Task: estimate the DFT (LDA) result for Cl2 O1 Zn2 (P-3m1).
Answer: c13 17.90 GPa, c33 47.84 GPa, c44 8.80 GPa and Poisson's ratio (Voigt–Reuss–Hill average) 0.351